| compound | symmetry | case | functional | remark | surface energy [J/m2] |
|---|---|---|---|---|---|
| (11-21)-oriented Hf3Co2In3 surface | P-62m, hexagonal | - | r²SCAN | - | 1.67 |
| (0 2 1)-oriented Nd2Pt3Sn5 surface | Cmc21, orthorhombic | - | r²SCAN | - | 0.92 |
| (0 0 1)-oriented PdTe5 surface | P2/m, monoclinic | - | r2SCAN+rVV10 | - | 0.27 |
| (0 1 1)-oriented cementite-type Fe3B surface | - | - | r²SCAN | - | 2.60 |
| (2 1 0)-oriented KSrN4 surface | I41/amd, tetragonal | - | r2SCAN+rVV10 | - | 0.49 |
| (1 1 0)-oriented BrF5 surface | Cmc21, orthorhombic | - | r2SCAN+rVV10 | perhaps lowered by a distortion | 0.12 |
| (10-10)-oriented Zr6CoAs2 surface | P-62m, hexagonal | without spin polarization | r²SCAN | - | 1.62 |
| (01-12)-oriented Sb3SiSe6 surface | R3, rhombohedral | - | r2SCAN+rVV10 | - | 0.13 |
| (1 0 -1)-oriented Ba2ZnO3 surface | C2/c, monoclinic | - | r²SCAN | - | 0.62 |
| Ba2AuBi | Fm-3m | (321) surface | r2SCAN+rVV10 | - | 0.63 |
| (1 1 -3)-oriented Zr5O2N surface | C2/c, monoclinic | - | r²SCAN | - | 1.76 |
| laffittite (AgHgAsS3) | - | (1 0 0)-oriented surface | r2SCAN+rVV10 | - | 0.44 |
| (21-31)-oriented YRu3B2 surface | P6/mmm, hexagonal | - | PBEsol | - | 2.56 |
| (3 3 -1)-oriented Mg2HgTe3 surface | Cc, monoclinic | - | r2SCAN+rVV10 | - | 0.39 |
| (0 1 0)-oriented Hf2B3 surface | Cmcm, orthorhombic | - | r²SCAN | - | 2.24 |
| (0 0 1)-oriented ordered Mg0.25Zn0.75Te surface | I-42m, tetragonal | - | r2SCAN+rVV10 | - | 0.52 |
| Mn(BF4)F | C2/c | (100) surface | r2SCAN+U | - | 0.26 |
| (1 1 4)-oriented scheelite-type LuVO4 surface | I41/a, tetragonal | - | r²SCAN | - | 1.02 |
| (4 0 1)-oriented Fe5Co4Ge surface | C2/m, monoclinic | - | r²SCAN | - | 2.55 |
| (1 0 0)-oriented Na2GeSe3 surface | P21/c, monoclinic | - | r²SCAN | - | 0.17 |
| (3 1 0)-oriented ordered ZnSnAs1.5P0.5 surface | C2, monoclinic | - | r2SCAN+rVV10 | - | 0.91 |
| TlSeS | C2 | (100) surface | r2SCAN+rVV10 | perhaps lowered by a distortion | 0.32 |
| (0 1 0)-oriented Li3ZnAl2 surface | P21/m, monoclinic | - | r²SCAN | - | 0.88 |
| TiVP | Pnma | (112) surface | r²SCAN | - | 2.34 |
| (11-20)-oriented LiTl3Mo2O8 surface | P63mc, hexagonal | - | r²SCAN | - | 0.28 |
| (1 1 -1)-oriented Ag2PbCdTe3S surface | Cm, monoclinic | - | r2SCAN+rVV10 | perhaps lowered by a distortion | 0.41 |
| (10-11)-oriented ordered PbTe0.5Se0.5 surface | R-3m, rhombohedral | - | r2SCAN+rVV10 | - | 0.47 |
| (1 0 3)-oriented BiIn2Te3 surface | Immm, orthorhombic | - | r2SCAN+rVV10 | - | 0.36 |
| Mg3HgTe4 | I-42m | (001) surface | r²SCAN | - | 0.46 |
| (1 3 0)-oriented Cd2ZnSe2S surface | Imm2, orthorhombic | - | r²SCAN | - | 0.51 |
| (1 0 0)-oriented ZrMnSi2 surface | Immm, orthorhombic | - | r²SCAN | - | 1.82 |
| (2 1 1)-oriented cubic antiperovskite Sr3BiN surface | - | - | r2SCAN+rVV10 | - | 0.92 |